Computed values

t-lanthanum vanadate
functional: PBEsol
E_f: -3.11 eV per atom